Computed values

Ba-Ca-Pt-Cu compound Ba<sub>3</sub>CaPt<sub>6</sub>Cu<sub>2</sub> (No. 160)
functional: SevenNet-0 (machine-learned potential)
formation energy: -0.65 eV per atom